Within r²SCAN, a neutral Ge-on-C antisite (next to 4 Si) in GeSiC2 in P3m1 (32-atom cell) is found to have a computed widest gap near the Fermi level of 0.508 eV and a computed gap between filled and empty levels of 0.508 eV.